Calculated properties

InCrSe3 [Pnma], at 600 K
functional: r2SCAN+rVV10
median group velocity of heat-carrying phonons along the direction of lowest thermal conductivity: 1.3 km/s
median lifetime of heat-carrying phonons along the direction of lowest thermal conductivity: 37 ps

CrLiCl4 [Imma], for T = 300 K
functional: r2SCAN+U
median velocity of phonons carrying heat along the best-conducting direction: 2.5 km/s
τ_median of heat carriers along the axis of largest κ: 4.5 ps

BaFe2(PO4)2 [P1], at 300 K
functional: r2SCAN+U
median velocity of phonons carrying heat along the best-conducting direction: 2.1 km/s
τ_median of heat carriers along the axis of largest κ: 4.4 ps

Sr4N2HBr [R-3m], for T = 300 K
functional: DFT (r2SCAN)
median group velocity of heat-carrying phonons along the direction of lowest thermal conductivity: 1.7 km/s
median lifetime of heat-carrying phonons along the direction of lowest thermal conductivity: 31 ps

RhOF [Pmmn], for T = 600 K
functional: r2SCAN+rVV10
median velocity of phonons carrying heat along the best-conducting direction: 3.6 km/s
τ_median of heat carriers along the axis of largest κ: 8.2 ps

Fe2SiO4 olivine, for T = 300 K
functional: r2SCAN+U
median velocity of phonons carrying heat along the best-conducting direction: 2.6 km/s
τ_median of heat carriers along the axis of largest κ: 3.9 ps

AlInCaS4 [Cmcm], for T = 300 K
functional: DFT (r2SCAN)
median velocity of phonons carrying heat along the best-conducting direction: 2.2 km/s
τ_median of heat carriers along the axis of largest κ: 12 ps

Cu2Ba3O4F2 [I4/mmm], for T = 300 K
functional: DFT (r2SCAN)
median group velocity of heat-carrying phonons along the direction of lowest thermal conductivity: 2.1 km/s
median lifetime of heat-carrying phonons along the direction of lowest thermal conductivity: 16 ps

CrSmS3 [Pnma], for T = 300 K
functional: DFT (r2SCAN)
median group velocity of heat-carrying phonons along the direction of lowest thermal conductivity: 2.0 km/s
median lifetime of heat-carrying phonons along the direction of lowest thermal conductivity: 14 ps

BaV4O9 [P2/c], at 300 K
functional: r2SCAN+U
median velocity of phonons carrying heat along the best-conducting direction: 2.2 km/s
τ_median of heat carriers along the axis of largest κ: 5.1 ps

SrDy2O4 [Pnma], at 300 K
functional: DFT (r2SCAN)
median velocity of phonons carrying heat along the best-conducting direction: 2.0 km/s
τ_median of heat carriers along the axis of largest κ: 5.4 ps

Pr2Te4O11 [C2/c], for T = 300 K
functional: DFT (r2SCAN)
median velocity of phonons carrying heat along the best-conducting direction: 2.0 km/s
τ_median of heat carriers along the axis of largest κ: 11 ps

CoSbS3 [Pnma], for T = 600 K
functional: DFT (r2SCAN)
median group velocity of heat-carrying phonons along the direction of lowest thermal conductivity: 1.4 km/s
median lifetime of heat-carrying phonons along the direction of lowest thermal conductivity: 6.3 ps

ZnDyCsTe3 [Cmcm], for T = 300 K
functional: r2SCAN+rVV10
median velocity of phonons carrying heat along the best-conducting direction: 1.2 km/s
τ_median of heat carriers along the axis of largest κ: 12 ps

BaPtF [R-3m], at 300 K
functional: DFT (r2SCAN)
median velocity of phonons carrying heat along the best-conducting direction: 1.4 km/s
τ_median of heat carriers along the axis of largest κ: 21 ps

GaYBa2Te5 [Cmc2_1], for T = 300 K
functional: r2SCAN+rVV10
median group velocity of heat-carrying phonons along the direction of lowest thermal conductivity: 1.1 km/s
median lifetime of heat-carrying phonons along the direction of lowest thermal conductivity: 25 ps

NbS4 [C2/c], for T = 300 K
functional: r2SCAN+rVV10
median group velocity of heat-carrying phonons along the direction of lowest thermal conductivity: 1.2 km/s
median lifetime of heat-carrying phonons along the direction of lowest thermal conductivity: 16 ps

VBr2 [P-3m1], at 600 K
functional: r2SCAN+U+rVV10
median group velocity of heat-carrying phonons along the direction of lowest thermal conductivity: 1.1 km/s
median lifetime of heat-carrying phonons along the direction of lowest thermal conductivity: 12 ps

CaAu2S4O16 [C2/m], for T = 300 K
functional: DFT (r2SCAN)
median velocity of phonons carrying heat along the best-conducting direction: 2.1 km/s
τ_median of heat carriers along the axis of largest κ: 4.9 ps

C49 HfGe2, for T = 600 K
functional: DFT (r2SCAN)
median velocity of phonons carrying heat along the best-conducting direction: 1.8 km/s
τ_median of heat carriers along the axis of largest κ: 4.7 ps

KLiSi2O5 [P21], at 600 K
functional: DFT (r2SCAN)
median velocity of phonons carrying heat along the best-conducting direction: 2.0 km/s
τ_median of heat carriers along the axis of largest κ: 0.47 ps

RbPtS2O8 [P-1], for T = 600 K
functional: DFT (r2SCAN)
median group velocity of heat-carrying phonons along the direction of lowest thermal conductivity: 1.0 km/s
median lifetime of heat-carrying phonons along the direction of lowest thermal conductivity: 2.4 ps

RbSn4S8 [C2/m], at 300 K
functional: r2SCAN+rVV10
median velocity of phonons carrying heat along the best-conducting direction: 2.1 km/s
τ_median of heat carriers along the axis of largest κ: 4.9 ps

CaMnRuO6 [P312], at 300 K
functional: r2SCAN+U
median group velocity of heat-carrying phonons along the direction of lowest thermal conductivity: 2.1 km/s
median lifetime of heat-carrying phonons along the direction of lowest thermal conductivity: 7.9 ps

KSb2 [C2/m], for T = 300 K
functional: r2SCAN+rVV10
median group velocity of heat-carrying phonons along the direction of lowest thermal conductivity: 0.92 km/s
median lifetime of heat-carrying phonons along the direction of lowest thermal conductivity: 8.0 ps

molysite (FeCl3) [R-3], for T = 300 K
functional: r2SCAN+U+rVV10
median velocity of phonons carrying heat along the best-conducting direction: 2.0 km/s
τ_median of heat carriers along the axis of largest κ: 7.5 ps

LaKTe2 [R-3m], for T = 300 K
functional: r2SCAN+rVV10
median group velocity of heat-carrying phonons along the direction of lowest thermal conductivity: 0.81 km/s
median lifetime of heat-carrying phonons along the direction of lowest thermal conductivity: 14 ps

TiAsO4F [C2/c], for T = 600 K
functional: DFT (r2SCAN)
median velocity of phonons carrying heat along the best-conducting direction: 2.8 km/s
τ_median of heat carriers along the axis of largest κ: 1.9 ps

MgAuF5 [P-1], at 300 K
functional: DFT (r2SCAN)
median group velocity of heat-carrying phonons along the direction of lowest thermal conductivity: 1.4 km/s
median lifetime of heat-carrying phonons along the direction of lowest thermal conductivity: 4.6 ps

Y2BaSe4 [Pnma], for T = 600 K
functional: r2SCAN+rVV10
median velocity of phonons carrying heat along the best-conducting direction: 1.4 km/s
τ_median of heat carriers along the axis of largest κ: 4.2 ps

IrPdCaO6 [P-31c], for T = 600 K
functional: DFT (r2SCAN)
median velocity of phonons carrying heat along the best-conducting direction: 2.3 km/s
τ_median of heat carriers along the axis of largest κ: 5.7 ps

V2O5 [C2/m], for T = 300 K
functional: r2SCAN+rVV10
median group velocity of heat-carrying phonons along the direction of lowest thermal conductivity: 2.0 km/s
median lifetime of heat-carrying phonons along the direction of lowest thermal conductivity: 3.6 ps